- CoGaMn2 (space group #216), +2.4% biaxial strain in the (001) plane: SevenNet-l3i5 (machine-learned potential) lowest ω_opt(Γ) (< 0 if imaginary) -26.80 cm^-1
- ordered CdS0.25Se0.25Te0.5 (space group #156): DFT (r2SCAN) lowest ω_opt(Γ) (< 0 if imaginary) 23.71 cm^-1
- BaNi2P2 (space group #139), +3.6% biaxial strain in the (001) plane: DFT (PBEsol) lowest ω_opt(Γ) (< 0 if imaginary) 40.44 cm^-1
- NaNbO3 (space group P4mm): DFT (r2SCAN) lowest ω_opt(Γ) (< 0 if imaginary) 34.98 cm^-1
- BiBrCa4Te2 (space group #139): PET-OMat-S (machine-learned potential) lowest ω_opt(Γ) (< 0 if imaginary) 48.70 cm^-1
- ordered RbGaSi0.5Ge0.5 (space group #187), +3% biaxial strain in the (0001) plane, other dimensions held: DFT (r2SCAN) lowest ω_opt(Γ) (< 0 if imaginary) 42.78 cm^-1
- cubic perovskite BaMoO3: MACE-MPA-0 (machine-learned potential) lowest ω_opt(Γ) (< 0 if imaginary) 106.8 cm^-1
- TaV2C3 (space group P4/nmm): PET-OMat-S (machine-learned potential) lowest ω_opt(Γ) (< 0 if imaginary) 104.9 cm^-1
- AgBaBiS3 (space group #11): DFT (r2SCAN) lowest ω_opt(Γ) (< 0 if imaginary) 34.60 cm^-1, lattice thermal conductivity at room temperature, averaged over x, y and z 0.835 W m-1 K-1, average lattice thermal conductivity of the isotopically pure crystal at room temperature 0.835 W m-1 K-1
- Mg3CdTe4 (space group P-43m): PET-OMat-S+D3(BJ) (machine-learned potential) lowest ω_opt(Γ) (< 0 if imaginary) 33.42 cm^-1
- ordered Si0.5Ge0.5 (space group #4): DFT (r2SCAN) lowest ω_opt(Γ) (< 0 if imaginary) 75.30 cm^-1, ⟨ε∞⟩ 21.49, direction-averaged n(0) 4.636
- Li2LaScTe4 (space group P2/m): PET-MAD-S 1.6 (machine-learned potential) lowest ω_opt(Γ) (< 0 if imaginary) 48.55 cm^-1